Formula; Symmetry; Theory; Result
TbHO; Pnma, no. 62; PBE; "ρ 7.80 g/cm³; decomposition energy ΔE_d (compound minus competing phases) 38 meV/atom"
KCuPdS₃; C2/m, no. 12; r2SCAN; formation energy from the elements -0.6 eV per atom
Zr₂Cu₆P₅; I4/mmm, no. 139; r2SCAN; volume 14 A^3/atom
Dion–Jacobson layered perovskite CsLaNb₂O₇; -; PBE; calculated smallest valence-to-conduction band separation at the same k-point 1.91 eV